formula	symmetry	method	computed VBM–CBM gap [eV]
monoclinic CuNb$_{2}$F$_{14}$	C2	DFT-HSE06	2.49
Ca4Hf3TiO12	R-3	DFT-HSE06	5.65
AlAsSe3	C2/m	DD-r²SCANH with spin-orbit coupling	2.71
orthorhombic TiSn$_{2}$O$_{6}$	Pbcn	DFT-r2SCAN	3.23